DFT-HSE06 gives hexagonal magnesium cyanamide (MgCN<sub>2</sub>) in P6<sub>3</sub>/mmc, #194 (-2.4% axial strain in the [1-100] direction) a calculated smallest direct gap of 5.314 eV, an energy relative to the unstrained cell of 2.913 meV/atom and a uniaxial stress, positive in tension of -3.373 GPa.
HISS gives orthorhombic Pd<sub>3</sub>Rb<sub>2</sub>Se<sub>4</sub> in Fmmm, #69 a calculated smallest direct gap of 2.381 eV.